{"compound": "bare β-Ga2O3(010)", "system": "surface Ga atom (bonded to 3 O, and to I of the adsorbate; 0.1 Å below the adsorbate-free surface's top heavy atom; one of 2 alike) beside reacted SiH2I2 (split into SiH2 (on O) and 2 × I (on Ga)), coverage 0.73 per nm²", "method": "r²SCAN ΔSCF on r²SCAN+rVV10 geometries", "remark": "its lab check passed, but had no case like this; the surface is metastable, as it has a lower form; other products may be lower", "Ga 2p3/2 binding energy shift relative to the substrate peak [eV]": 0.43, "initial-state component of the Ga 2p3/2 binding energy shift with respect to the substrate line [eV]": 0.74, "relaxation contribution to the Ga 2p3/2 chemical shift with respect to the substrate peak [eV]": -0.31}
{"compound": "a-SiCN:H with 21 at.% H (modeled as Si46N32C26H28)", "system": "reaction Si-H + HBr → Si-Br + H2 of one molecule with one Si-H bond, at one 1.5 Å bond picked as typical, with the attacked Si bonded to H at 1.50, C at 1.78, C at 1.82 and C at 1.97 Å, and the leaving H to 1 Si", "method": "rev-vdW-DF2 on r²SCAN+rVV10 geometries", "remark": "barely checked against measurements; the glass is a bond-switching model; other bonds change too; this glass's gap and easiest reactions may be those of defects; probably about 0.2 eV too low, to judge by coupled cluster on molecules", "ETS (vs. free gas + empty glass) [eV]": 0.52, "activation energy Ea from the lowest-energy pre-reaction state at the bond [eV]": 1.06}
{"compound": "aqueous-phase Si–O bond scission by HF + H3O⁺ in the SiGe model cluster SiH(GeH3)2-OH", "system": "3 further explicit waters, etchant at 1 mol/L, its parts already together, associative path", "method": "ωB97M-V/SMD//B3LYP-D4", "remark": "this method missed its lab check; the change with temperature is unreliable", "Δ‡G at 80 °C (greatest increase from the reactants or any preceding local minimum) [kJ mol⁻¹]": 53.5, "lg(k/s⁻¹) per bond from Eyring theory at 80 °C and c(preassociated etchant) = 1 mol/L": 4.9}
{"compound": "diamond (C)", "system": "Li at a substitutional site (Li_C), charge -1, spin 1, about Cs symmetry, nucleus: C with 3 C at 1.49 Å and 1 Li at 1.81 Å, with the most spin, mean of 2 alike", "method": "DD-PBE0 on HSE06 geometries", "isotropic ¹³C hyperfine coupling constant [MHz]": 59.7, "axial component b of the carbon-13 hyperfine tensor (A∥ = a + 2b) [MHz]": 27.0, "atomic spin population (Voronoi partitioning) [electrons]": 0.443}
{"compound": "alpha-quartz SiO2", "space_group": "P3221", "system": "Hf–C complex (Hf_Si–C_Si), charge +1, spin 1/2, about C1 symmetry, nucleus: Si with 4 O at 1.60 to 1.62 Å, 3.38 Å from the atom with the most spin", "method": "HSE", "atomic spin population (Voronoi partitioning) [electrons]": 0.000}
{"compound": "surface reaction Mo(C6H6)(CO)3* → Mo(cyclo[CCHCHCHCHCH])(CO)3* + H* on Mo(110) with a preadsorbed C6H6 coverage of 1.7 per nm²", "system": "1.75 nm² cell", "method": "RPBE//rev-vdW-DF2", "remark": "the barrier may be too high, as the path starts above the reactants' lowest state", "activation energy from the adsorbed reactant [eV]": 2.49, "apparent activation energy relative to the gas-phase reactant [eV]": 0.15}
{"compound": "cubic Y2O3", "space_group": "Ia-3", "system": "Ca on Y's site next to Si on Y's site, charge -1, spin 1/2, on the Y site with 6 O at a mean 2.28 Å and the Y site with 6 O at a mean 2.28 Å, about C1 symmetry, nucleus: Si with 4 O at 1.66 to 1.70 Å, part of the defect, 3.75 Å from the atom with the most spin", "method": "PBEsol on HSE06 geometries", "remark": "this charge is never the stable one", "atomic spin population (Voronoi partitioning) [electrons]": 0.005}
{"compound": "HfZrO4", "space_group": "Cmmm", "system": "Er substitutional on Zr (Er_Zr)", "method": "HSE", "remark": "a lower state may be missing; the host's gap may be too narrow; not checked against measurements; 4f levels left out", "(+1/-1) CTL above the VBM [eV]": 0.40}
{"compound": "hcp Ru (10-13)[1-210] symmetrical tilt grain boundary containing F", "system": "substituting for Ru, 1.5 solute atoms per nm²", "method": "r²SCAN + Landauer transport", "remark": "this method missed its lab check on pure metals' clean boundaries; may not be converged", "ΔRA relative to the clean boundary [fΩ m²]": 0.102, "specific resistance [fΩ m²]": 0.420, "mean electron reflection probability [%]": 42.6, "areal Landauer conductance [×10¹⁵ S/m²]": 1.014}
{"compound": "F-terminated amorphous Al2O3 (7.2 F nm⁻²)", "system": "surface F atom (bonded to Al; accepting an H bond from O; 0.3 Å above the adsorbate-free surface's top heavy atom) beside intact adsorbed H2O2, coverage 0.90 per nm²", "method": "r²SCAN+rVV10", "remark": "one small patch, and a learned potential made the glass; the surface is metastable, as it has a lower form; a bond of the surface opens", "d_F-Al [Å]": 1.68, "H···acceptor distance of the hydrogen bond accepted from O [Å]": 1.70}
{"compound": "β-Si3N4(0001) with a mixed termination of 6.0 OH nm⁻² and 6.0 NH nm⁻²", "system": "etch step (*N)SiF3 + HF(g) → *NH + SiF4(g) (HF breaking the last Si-N back bond, with a neighbouring group of the surface as the proton's relay; once the site has reacted with 2 HF), 1.50 nm² cell", "method": "r²SCAN+rVV10", "remark": "this method missed its lab check on barriers; a lower path may exist; the surface is metastable, as it has a lower form", "forward barrier from the adsorbed state [eV]": 1.96, "transition-state energy relative to the separated reactants [eV]": 1.29, "reverse activation barrier with respect to the adsorbed final state [eV]": 2.24}
{"compound": "N on Si's site near the interface of Si3N4 on Si(001)", "system": "9.0 Å into the Si from interface 2", "method": "HSE", "remark": "one site in one model; this method missed its lab check", "thermodynamic charge-state transition energy (+1/0) from the top of the silicon valence band [eV]": 0.11, "thermodynamic charge-state transition energy (0/-1) from the top of the silicon valence band [eV]": 0.88}
{"compound": "clean Cu2O(111) surface", "system": "surface Cu atom (bonded to O, and to N of the adsorbate; 0.4 Å below the adsorbate-free surface's top heavy atom) beside reacted SiH2(NEt2)2 (split into C8H21N2Si (on Cu and O) and H (on Cu)), coverage 0.81 per nm²", "method": "r²SCAN on r²SCAN+rVV10 geometries", "remark": "another termination may be more stable; the surface is metastable, as it has a lower form; includes a rearrangement of the slab; other products may be lower", "initial-state Bader charge of Cu (no core hole) [e]": 0.54, "q_Bader(Cu) with the core hole (hole charge included) [e]": 1.13}
{"compound": "a-In-Zn-O (cation ratio In:Zn = 2:1)", "system": "O atom (bonded to 2 In and 2 Zn; 3.34 Å from the defect) at interstitial H (charge -1; as H on metal; nearest metals In at 2.0 Å, In at 2.1 Å, In at 2.8 Å, In at 3.0 Å and Zn at 3.0 Å)", "method": "r²SCAN", "remark": "such values missed their lab check; a learned potential made the glass; usually not the lowest form at this charge; includes a lasting rearrangement of the glass", "NQCC C_Q for ¹⁷O [MHz]": 1.76, "asymmetry ηQ of the quadrupole coupling tensor": 0.83}
{"compound": "amorphous Al2O3 on amorphous InGa3Zn2O8", "system": "In atom (bonded to 6 O at 2.05 to 2.49 Å; 2.5 Å from the defect's centre; 1.5 Å into the amorphous InGa3Zn2O8 from the interface) at an O vacancy with added 2 H (charge +2; 0.1 Å into the amorphous Al2O3 from the interface) in a stack", "method": "r²SCAN ΔSCF on HSE06 geometries", "remark": "atoms' shifts narrowly missed their lab check; one small model of the interface; includes a wider rearrangement of the stack", "EB − ⟨EB⟩ for In 3d (average taken inside the amorphous InGa3Zn2O8 without the defect) [eV]": 0.66}
{"compound": "ZrN", "space_group": "Fm-3m", "system": "Nb substitutional on Zr (Nb_Zr), rich limits set by the pure elements or spontaneous vacancies, ignoring other compounds", "method": "optB86b-vdW on r²SCAN geometries", "remark": "not checked against measurements", "solution energy of Nb under Zr-rich conditions, relative to bulk Nb [eV]": 1.15, "solution energy of Nb under N-rich conditions, relative to bulk Nb [eV]": -1.66}
{"compound": "bare tetragonal SrTiO3(001), TiO2-ended", "system": "ordered monolayer of the phosphonic acid C8H19O3P (R-PO(OH)2 → RPO3H* + H*, R = octyl, H* on a surface anion)", "method": "BEEF-vdW on rev-vdW-DF2 geometries", "remark": "not checked against measurements; a small difference, which magnifies errors", "ΔE per added molecule (2.20 → 3.30 molecules/nm², ΔE < 0 favorable) [eV]": -3.2}
{"compound": "elementary step *CH3CH(CH2)NC(CH2)NCH(CH3)CH3 → *CH3CH(CH3)NC(CH2)NCH(CH2)CH2 + *H on the Ni/Si-terminated (010) facet of NiSi in the cell setting with b < a < c", "method": "rev-vdW-DF2", "remark": "not checked against measurements; the surface itself rearranges", "ΔE of reaction with adsorbates at infinite separation [eV]": 0.38}
{"compound": "HfSiO4", "space_group": "I41/amd", "system": "B on Si's site next to P on Si's site, charge +1, spin 1/2, about Cs symmetry, nucleus: P with 4 O at 1.54 Å, part of the defect, 5.03 Å from the atom with the most spin", "method": "HSE", "atomic spin population (Voronoi partitioning) [electrons]": 0.000}
{"compound": "gaseous Nb(SiCl3)Br4", "method": "ωB97X-D3(BJ)", "magnitude of the dipole moment [D]": 0.80}
{"compound": "baddeleyite-type HfO2", "system": "Y–Mg complex (Y_Hf–Mg_Hf), in its lowest form at each charge", "method": "HSE", "remark": "not checked against measurements", "ΔV_rel (q = -1, EF = EV) [Å3]": 6.1, "trace of the relaxation volume tensor for q = -1, EF at the CBM [Å3]": 6.0, "dΔE_f/dε for (001) in-plane biaxial strain (positive in tension), q = -1, εF = 0 at the VBM [meV/%]": -164, "dE_f/dε (uniaxial stress ∥ [100], tensile ε > 0, q = -1, EF = E_VBM) [meV/%]": -135}
{"compound": "Ni/Cu(111) (single adatom, B step, triangular microfacet)", "method": "transition-state theory on RPBE with r²SCAN+rVV10's prefactor", "remark": "the same calculation in r2SCAN+rVV10 missed its lab check on barriers; only a scale, as the barrier is under 3 kT", "per-path rate constant for adatom hopping on the terrace at 25 °C [s⁻¹]": 4.1e+11, "per-path rate constant for adatom hopping on the terrace at 100 °C [s⁻¹]": 5.7e+11, "per-path rate constant for adatom hopping on the terrace at 250 °C [s⁻¹]": 8.3e+11, "per-path rate constant for adatom hopping on the terrace at 400 °C [s⁻¹]": 1e+12}
{"compound": "polar orthorhombic ZrO2 (space group Pca2_1) with 3.12% of the cations replaced by La and 1.56% of the anions replaced by H", "system": "stress-free, one quasi-random Zr31LaO63H cell, single domain, axis 1 the long one and 3 along the polarization as counted from fluorite", "method": "r²SCAN", "remark": "not checked against measurements", "d33 [pm/V]": -2.0, "d31 [pm/V]": -4.1, "d32 [pm/V]": -2.8, "d15 [pm/V]": -4.0, "d24 [pm/V]": 8.1, "substrate-clamped piezoelectric response d33,f along c [pm/V]": -4.03}
{"compound": "Rh", "space_group": "Fm-3m", "system": "(111) cleavage with Ca replacing Rh atoms at the fracture plane, 4.0 Ca per nm² or 1 per 4 primitive cells of the plane, neutral cell, cut between atomic planes 2.19 Å apart", "method": "r²SCAN", "remark": "not checked against measurements; r2SCAN probably overstates the clean faces' magnetism", "relaxed W_sep (total for the two surfaces) [J m-2]": 3.35}
{"compound": "a-In-Zn-O (cation ratio In:Zn = 1:2)", "system": "O atom (bonded to 2 In and 2 Zn at 1.98 to 2.22 Å) (the lower in coupling of 2 such), defect-free, quenched sample 7", "method": "r²SCAN", "remark": "such values missed their lab check; a learned potential made the glass", "NQCC C_Q for ¹⁷O [MHz]": 2.02, "asymmetry ηQ of the quadrupole coupling tensor": 0.55}
{"compound": "first intermediate in the aqueous cleavage of the Si-Si bond of Si(NH2)3-SiH3 (a cluster model of silicon-rich nitride) by water", "system": "3 further explicit waters, in pure water, associative path; at this point: adduct", "method": "B3LYP-D4/C-PCM", "silicon–silicon separation along the bond to the leaving group [Å]": 2.359, "new Si–O bond length [Å]": 1.762, "angle between the newly bound group and the leaving group at the reaction center [°]": 95}
{"compound": "amorphous mixed oxide of indium, gallium and zinc in the atomic proportions 1:1:2", "system": "O atom (bonded to 2 In and 2 Zn; 3.86 Å from the defect) at interstitial H (charge -1; as a hydroxyl; nearest metals Zn at 2.4 Å, Zn at 2.5 Å, Zn at 2.6 Å, Zn at 2.7 Å and In at 2.8 Å)", "method": "LAK on r²SCAN geometries", "remark": "such values missed their lab check; a learned potential made the glass; it may ionize in a larger cell; metals trap two of the electrons, and in HSE06 such forms are almost never as stable as charge +1", "NQCC C_Q for ¹⁷O [MHz]": -2.44}
{"compound": "aqueous-phase [Cu(C2H2N3)(C2H3N3)(H2O)3]+", "system": "square pyramidal, doublet, ligand bound by 2 ring N, protonated at ring N; ligand, in any protonation state: 1,2,4-triazole", "method": "B3LYP-D4/C-PCM with no outer waters", "highest harmonic vibrational frequency [1/cm]": 3838}
{"compound": "amorphous mixed oxide of indium, gallium and zinc in the atomic proportions 5:1:3", "system": "Zn atom (bonded to 4 O; 2.43 Å from the defect) at an O vacancy (charge +2; the missing O was bonded to 2 In and 2 Zn; nearest metals In at 2.1 Å, Zn at 2.4 Å, In at 2.6 Å, Zn at 2.8 Å and Zn at 2.8 Å)", "method": "HSE06 on r²SCAN geometries", "remark": "such values missed their lab check; a learned potential made the glass; includes a lasting rearrangement of the glass", "C_Q(⁶⁷Zn) [MHz]": 30.1}
{"compound": "reaction 13 AlH(CH3)2(g) + [NiCl2]2(g) → Ni2Al3(s) + 6 Al(CH3)3(g) + 4 Al(CH3)2Cl(g) + 13/2 H2(g)", "method": "ωB97M-V with measured sublimation enthalpies and rev-vdW-DF2's formation energy of the solid", "remark": "this method missed its lab check", "ΔrH(298 K) [eV]": -14.49}
{"compound": "P-4m2 phase of GaAlAs2 with cadmium substituted for 3.12% of its gallium atoms (3.4×10²⁰ dopants per cm³)", "system": "ordered alloy, periodic array of neutral dopants, at the undoped r2SCAN lattice, no spin-orbit coupling", "method": "TASK on r²SCAN geometries", "remark": "not checked against measurements", "valence-band shift ΔEv relative to the undoped crystal, aligned at the host cores [eV]": 0.093, "remaining spectral weight at the top of the valence band [%]": 86, "Cd share of the VB edge [%]": 3.5, "shift of the conduction band minimum on doping, referenced to the host atomic cores [eV]": 0.047, "Bloch character retained by the conduction band edge [%]": 96, "proportion of the CBM wavefunction residing on Cd [%]": 0.3}
{"compound": "Ge(110) terminated with 1 ML H (one per top Ge atom) and loaded with 2.2 HCl/nm²", "system": "1.36 nm² cell", "method": "r²SCAN+rVV10", "remark": "a rebuilt layer, which a real surface needn't reach; from a provisional projection", "ICOHP_avg,before of retained Ge–Ge back bonds for surface Ge that ends up bonded to 1 added Cl [eV]": -5.32, "mean ICOHP per intact Ge–Ge back bond in the modified surface, surface Ge carrying 1 added Cl [eV]": -5.31}